Computed values

LaRhSbO6 (space group P312) / DFT (r2SCAN) / K0 145 GPa
As3Se2 (space group R-3m) / optB86b-vdW / heat of formation 0.05 eV/atom